First-principles data

- WRu3Si2 (P4/mmm): TPSS E_form -0.50 eV atom⁻¹
- AlTi4GeN2 (P-6m2, no. 187): SOGGA11 E_form -1.23 eV atom⁻¹